Calculated properties

With r²SCAN, we obtain for CdPd2Ag (Fm-3m) a formation enthalpy of -0.30 eV per atom. With GGA-PBEsol, we obtain for Rb₃AlF₆ (I4/mmm) a formation enthalpy of -3.11 eV per atom. Calculations on RhCo₄Ni (P3m1) with MACE-MPA-0 (machine-learned potential) yield a formation enthalpy of 0.05 eV per atom. Calculations on Ir₃Rh₃Pt₂Al₈ (C2/m) with r2SCAN+SOC (remark: doubtful: it includes the strain energy of another functional's geometry) yield a formation enthalpy of -1.04 eV per atom. With HSE, we obtain for BaNi₂Sb₂ (I4/mmm) (remark: doubtful: it includes the strain energy of another functional's geometry) a formation enthalpy of -0.62 eV per atom. With r²SCAN, we obtain for K2HgTiSe4 (I-42m) a formation enthalpy of -1.13 eV per atom. Calculations on Sr₂Ca₂Sb₂Se (I4/mmm) with BEEF-vdW yield a formation enthalpy of -1.23 eV per atom. With r2SCAN+D4, we obtain for C₄H₆O₂S₂ (P1̄) a formation enthalpy of -0.41 eV per atom. With r2SCAN+rVV10, we obtain for WHfSSe2Te (P3m1) a formation enthalpy of -0.88 eV per atom. With r²SCAN, we obtain for SrLaF₅ (C2/c) a formation enthalpy of -4.36 eV per atom. Calculations on K₂PdS₂ (Cmc2₁) with DFT-LDA (remark: doubtful: it includes the strain energy of another functional's geometry) yield a formation enthalpy of -1.01 eV per atom. With r²SCAN, we obtain for ScPS₂ (C2/c) a formation enthalpy of -1.01 eV per atom. With GGA-PBEsol, we obtain for Hg2Zn5Se2Te5 (R3m) a formation enthalpy of -0.35 eV per atom. With HSE, we obtain for Cu₃AsS₃Se (Aem2) (remark: doubtful: it includes the strain energy of another functional's geometry) a formation enthalpy of -0.27 eV per atom. With GGA-PBEsol, we obtain for BaPt₄Ag (F4̄3m) a formation enthalpy of -0.34 eV per atom. With r2SCAN-L, we obtain for KRb3I4 (Cmmm) a formation enthalpy of -1.78 eV per atom. With r²SCAN, we obtain for TiSiO₄ (F4̄3m) a formation enthalpy of -3.09 eV per atom. With HSE, we obtain for MgLa₃N (Pmmm) a formation enthalpy of -0.60 eV per atom. Calculations on Sn₄SbAs₂ (P1) with DFT-LDA (remark: doubtful: it includes the strain energy of another functional's geometry) yield a formation enthalpy of 0.02 eV per atom. With SevenNet-0+D3(BJ) (machine-learned potential), we obtain for Ga₃Al₅N₈ (Pm) (Pm atomic arrangement with 50% mixed pairs) a formation enthalpy of -1.20 eV per atom. With HSE, we obtain for SrPbO2 (P-3m1) a formation enthalpy of -1.69 eV per atom. Calculations on Ba₂FeTaO₆ (P4/mmm) (P4/mmm atomic arrangement with 67% mixed pairs) with r²SCAN (remark: not the ground state) yield a formation enthalpy of -2.93 eV per atom. With MACE-MPA-0 (machine-learned potential), we obtain for Hf₂SnO (Cc) a formation enthalpy of -1.43 eV per atom. Calculations on Mg₃Zr₂TaZn₃Sn₃ (P1̄) (P1̄ atomic arrangement with 44% mixed pairs) with GAM (remark: doubtful: it includes the strain energy of another functional's geometry) yield a formation enthalpy of -0.12 eV per atom.